Calculated properties

EI fragmentation BaF + e⁻ → F⁺ + Ba + 2e⁻ in the gas phase by PBE0-D3(BJ)//ωB97X-D3(BJ) (remark: not checked against measurements) => thermodynamic energy threshold E_thr at 0 K 23.43 eV
gas-phase dissociative ionization e⁻ + BMe2(NMe3) → BMe2⁺ + NMe3 + 2 e⁻ by PBE0-D3(BJ)//ωB97X-D3(BJ) (remark: not checked against measurements) => thermodynamic energy threshold E_thr at 0 K 7.12 eV
gas-phase ion-pair formation e⁻ + Ru(dmbd)(CO)3 → Ru(dmbd)(CO)2⁻ + CO⁺ + e⁻, dmbd: 2,3-dimethylbutadiene by B2GP-PLYP-D3(BJ)//ωB97X-D3(BJ) (remark: not checked against measurements) => thermodynamic energy threshold E_thr at 0 K 14.65 eV
the gas-phase dissociative electron attachment e⁻ + BMe2(NCO) → BMe(NCO) + CH3⁻ by B2GP-PLYP-D3(BJ)//ωB97X-D3(BJ) (remark: not checked against measurements) => thermodynamic energy threshold E_thr at 0 K 4.35 eV
gas-phase dissociative electron attachment e⁻ + Pt(acac)2 → Pt(acac) + acac⁻, acac: acetylacetonato by ωB97M-V//ωB97X-D3(BJ) (remark: not checked against measurements) => thermodynamic energy threshold E_thr at 0 K 2.03 eV
loss of neutral SiH3O on electron ionization of gas-phase Zn(OSiH3) to leave Zn⁺ and 2 free electrons by B2GP-PLYP-D3(BJ)//ωB97X-D3(BJ) (remark: not checked against measurements) => thermodynamic energy threshold E_thr at 0 K 11.44 eV
gas-phase dissociative ionization e⁻ + HfCl4(NMe3) → HfCl3(NMe3)⁺ + Cl + 2 e⁻ by B2GP-PLYP-D3(BJ)//ωB97X-D3(BJ) (remark: not checked against measurements) => thermodynamic energy threshold E_thr at 0 K 10.44 eV
gas-phase dissociative electron attachment e⁻ + AlF3(NCMe) → AlF2(NCMe)⁻ (as loosely held pieces) + F, NCMe: acetonitrile by ωB97M-V//ωB97X-D3(BJ) (remark: not checked against measurements) => thermodynamic energy threshold E_thr at 0 K 5.33 eV
gas-phase reaction e + POCl3 → PCl3 + O⁺ + 2e by B2GP-PLYP-D3(BJ)//ωB97X-D3(BJ) (remark: not checked against measurements) => thermodynamic energy threshold E_thr at 0 K 18.85 eV
dissociative attachment process e + Ir(O)H2 → O + IrH2⁻ in the gas phase by PBE0-D3(BJ)//ωB97X-D3(BJ) (remark: not checked against measurements; a ground state's spin is unsure) => thermodynamic energy threshold E_thr at 0 K 3.65 eV
the gas-phase dissociative ionization e⁻ + SnH3Br → SnH3⁺ + Br + 2 e⁻ by r²SCAN-D4//ωB97X-D3(BJ) (remark: not checked against measurements) => thermodynamic energy threshold E_thr at 0 K 11.13 eV
the gas-phase dissociative ionization e⁻ + TaS2 → TaS⁺ + S + 2 e⁻ by B2GP-PLYP-D3(BJ)//ωB97X-D3(BJ) (remark: not checked against measurements; a ground state's spin is unsure) => thermodynamic energy threshold E_thr at 0 K 12.86 eV